ωB97X-D3(BJ) predicts that the first-order saddle point on the gas-phase ligand-exchange pathway from HfI$_{4}$ + BCl$_{3}$ to HfClI$_{3}$ + BCl$_{2}$I (singlet path, step 1 of 2) has a B–I separation for the bond created by the reaction of 2.71 angstrom and a Mayer bond order of the B–I bond formed in the reaction of 0.37.